Formula  Symmetry  Case  Method  Remark  Average electron effective mass [m_e]
aluminum vanadate (AlVO4)  Cmcm, #63  -  r2SCAN  doubtful  2.40
C6H5NS3  P21/m  at 1 GPa  r2SCAN+D3(BJ)  -  1.60
PdCaCl4  I4/mcm, #140  -  PBEsol  -  0.64
B2PAs  R3m, #160  under biaxial strain of +2.4% in the (10-10) plane  r2SCAN-L  -  0.32
C16H11ClO  P1, #1  -  HSE06+D3(BJ)  doubtful  5.55
Mg5SrTe6  C2/m, #12  -  HSE06  -  0.28
SnCd4SiO8  P2/m, #10  at p = 4.5 GPa  LAK  -  0.21
bismuth antimonate (BiSbO4)  Cmc2_1, #36  -  MVS  -  1.87
SrB2PtO6  R-3, #148  -  TASK  -  2.37
Ga2InLu2N5  I4mm, #107  -  r2SCAN+rVV10  -  0.24
C6H6O4  P2_1, #4  -  r2SCAN+D3(BJ)  doubtful: the cell isn't fully relaxed  2.42
C18H4F4N4O4  P-1, #2  -  r2SCAN+D4  doubtful  4.08